DFT results

| Formula | Space group | Method | N(E) within ~0.2 eV of EF [states/eV per atom] |
|---|---|---|---|
| Hf2Ta3N5 | R-3m | RPBE | 0.394 |
| Pd2GeBi | Cm | DFT (PBE) | 0.353 |